clean (111) facet of Pt, reaction [C2H3O2]* + HfCl4 → Cl* + [C2H3O2]HfCl3* at a full inhibitor layer of acetic acid (bound by AcOH → C2H3O2* + ½ H2; 7.2 per nm²), 1.67 nm² supercell by rev-vdW-DF2//r2SCAN+rVV10 (remark: not checked against measurements; includes a rearrangement of the surface) => reaction energy (from the separated reactants to the adsorbed products) -1.44 eV
clean (111) facet of Cu, reaction SiH3(NSi2H6) → SiH3* + NSi2H6*, 10 Pa gas pressure, 0.88 nm² cell by transition-state theory on optB88-vdW//r2SCAN+rVV10 (remark: r2SCAN+rVV10 missed its lab check on sticking probabilities; with estimated vibrations) => log10 of the rate constant of the reaction from the adsorbed state in s⁻¹ (250 °C) 2.8
Si(110), with one H on each top Si atom, reaction Si-H* + PCl3 → Si-Cl* + PHCl2, 1.25 nm² cell, gas at 10 Pa by transition-state theory on rev-vdW-DF2//r2SCAN+rVV10 (remark: this method missed its lab check on sticking probabilities) => Arrhenius activation energy of the reaction from the adsorbed state (250 °C) 1.76 eV, log10 of the rate constant of the reaction from the adsorbed state in s⁻¹ (250 °C) -4.8, log10 of the reverse rate constant in s⁻¹ (250 °C) -9.6, log10 of the reaction probability per collision (250 °C) -18.8
clean (0001) facet of Ru, reaction [C2H3O2]* + HfCp(NMe2)3 → NMe2* + [C2H3O2]Hf(C5H5)(NMe2)2* (HfCp(NMe2)3 = (cyclopentadienyl)tris(dimethylamido)hafnium) at a full inhibitor layer of acetic acid (bound by AcOH → C2H3O2* + ½ H2; 7.6 per nm²), less one molecule per cell,, 10 Pa gas pressure, 1.57 nm² cell by transition-state theory on rev-vdW-DF2//r2SCAN+rVV10 (remark: not checked against measurements; from a constrained structure, not a true saddle; with estimated vibrations) => log10 of the rate constant of the reaction from the adsorbed state in s⁻¹ (250 °C) -30.4
hydroxylated monoclinic HfO2(001), with 7.6 bridging OH per nm², after adsorbing 1.9 HF per nm², reaction HF(g) → HF(surface, split or whole), 1.05 nm² cell by RPBE//r2SCAN+rVV10 (remark: not checked against measurements) => mean reaction energy (from zero up to this coverage) -0.98 eV, mean reaction energy (from 0.9 per nm² up to this coverage) -1.06 eV
the reactant complex of the gas-phase silylation CoCl2 + SiH4 → Co(SiH3)Cl + HCl, quartet by ωB97M-V//ωB97X-D3(BJ) (remark: not checked against measurements) => enthalpy at 298 K relative to the separated reactants -23.1 kJ/mol
gas-phase DI channel e⁻ + CFClI2 → 2e⁻ + CFClI⁺ + I by PBE0-D3(BJ)//ωB97X-D3(BJ) => thermochemical threshold energy at 0 K 9.68 eV
a-InGaZnO (In:Ga:Zn = 2:1:1), In atom (bonded to 6 O; 3.49 Å from the defect) at interstitial H (charge +1; as a hydroxyl; nearest metals Zn at 2.4 Å, Ga at 2.5 Å, In at 2.7 Å, Zn at 2.8 Å and Ga at 3.1 Å) by LAK on r2SCAN geometries (remark: such values missed their lab check, which had only other elements; a learned potential made the glass) => quadrupole coupling C_Q of ¹¹⁵In 236 MHz